Calculated properties

Calculations on *SiH2F2 → *SiHF2 + *H over W(110) with rev-vdW-DF2 (remark: it probably has a faster way to split) yield a Si-H distance in the transition state (breaking bond) of 1.99 Å, a magnitude of the transition state's imaginary frequency (rigid slab) of 481 cm-1, a net Bader charge on the adsorbate in the transition state of -0.80 e and a zero-point correction to the forward barrier of -0.05 eV.
With HSE06, we obtain for F on O's site next to a vacancy of Si in α-quartz SiO2 [P3221] (charge 0, spin 1/2, about C1 symmetry) a net spin on all the F atoms of 0.00 electrons, a net spin on all the O atoms of 1.00 electrons and a net spin on all the Si atoms of 0.00 electrons.
With transition-state theory on RPBE with r²SCAN+rVV10's prefactor, we obtain for a single Sb adatom on Cu(100) (remark: the same calculation in r2SCAN+rVV10 missed its lab check on barriers; the prefactor is assumed, and may be tenfold off) a rate per path of exchange with a surface atom (25 °C) of 0.024 s⁻¹, a rate per path of exchange with a surface atom (100 °C) of 16 s⁻¹, a rate per path of exchange with a surface atom (250 °C) of 26000 s⁻¹ and a rate per path of exchange with a surface atom (400 °C) of 1.6e+06 s⁻¹.
Calculations on the band of the bend of CH bonded to two C (mixed with the bend of NH bonded to C and Hf; C-C stretch of CH bonded to two C; the 3rd highest in wavenumber of 9 such; one mode per cell) at the reacting site after the step OH* + aniline → NHPh* + H2O on hydroxylated monoclinic HfO2(-111), with 2.3 terminal OH and 2.3 bridging OH per nm² (1.3 nm² cell) with rev-vdW-DF2 (remark: not checked against measurements; the product may have lower forms) yield an infrared intensity (per cell, field normal to the surface) of 4.4 km/mol.
With rev-vdW-DF2, we obtain for the reaction Mo(NH)(CO)* → Mo(CO)* + NH* on Mo/N-terminated β-Mo2N(001) (remark: this method missed its lab check) an activation barrier from the adsorbed reactant of 0.92 eV.
Calculations on PdSn4 intermetallic [Ccce, No. 68] (r2SCAN-optimized geometry with lattice parameters c < a < b) with HSE06 yield a product ρλ of resistivity and mean free path (constant mean free path, along a) of 18.3 ×10⁻¹⁶ Ω m², a product ρλ of resistivity and mean free path (constant mean free path, along b) of 21.0 ×10⁻¹⁶ Ω m², a product ρλ of resistivity and mean free path (constant mean free path, along c) of 18.4 ×10⁻¹⁶ Ω m² and a product ρλ of resistivity and mean free path (constant mean free path, from the conductivity's mean over directions) of 19.2 ×10⁻¹⁶ Ω m².
With r²SCAN+rVV10 on rescaled PBEsol geometries, we obtain for the step along [010] on the Al-terminated (100) surface of RuAl intermetallic [Pm-3m, No. 221] (stepped (201) surface, 6.0 Å terraces separated by unreconstructed monolayer-high steps, edge termination favored by PBEsol at the middle of the chemical potential range, least coordinated site Al with 6 neighbors, 0.5 Al atoms per period above the bulk-plus-terrace count) (remark: this method missed its lab check) a step formation energy per period (chemical potentials midway between the pure elements' limits) of 1057 meV, a step formation energy per length (chemical potentials midway between the pure elements' limits) of 354.5 meV/Å, a step formation energy per period (Ru-rich, at pure Ru's chemical potential) of 1407 meV and a step formation energy per period (Al-rich, at pure Al's chemical potential) of 706 meV.
With r²SCAN-D4//ωB97X-D3(BJ), we obtain for the SiFBr + O⁻ channel of DEA to gaseous SiOFBr (remark: not checked against measurements) a thermochemical threshold energy at 0 K of 4.07 eV.